Simulation summary

a-InGaZnO4 model prepared by cooling at 270 K/ps, O atom (of a hydroxyl; neighbours Zn at 2.15 Å (which has 3 O), In at 2.18 Å (6 O), In at 2.37 Å (5 O); H at 0.977 Å; 0.98 Å from the defect) at interstitial H (charge -1; as a hydroxyl; nearest metals Ga at 2.4 Å, In at 2.5 Å, Zn at 2.5 Å, In at 2.8 Å and In at 2.8 Å) by HSE06 on r2SCAN geometries (remark: such values missed their lab check; a learned potential made the glass; metals trap two of the electrons, and in HSE06 such forms are almost never as stable as charge +1; includes a lasting rearrangement of the glass; the sign means little, as η is near 1) → C_Q (e²qQ/h) of ¹⁷O 4.40 MHz, η_Q 0.95